At the r2SCAN+rVV10 level, a reconstruction of the F-bearing fluorinated (10-10) face of hexagonal wurtzite ZnO, after HF adsorption (4.5 molecules nm⁻²) (1.34 nm² slab cell) (remark: a rebuilt layer, which a real surface needn't reach; from a provisional projection) shows a mean pre-modification ICOHP of the unbroken back bonds to Zn for a lifted surface O atom that binds 1 added H of -1.99 eV and an average ICOHP of the intact O–Zn back bonds after modification for a lifted surface O atom bonded to 1 added H of -2.14 eV.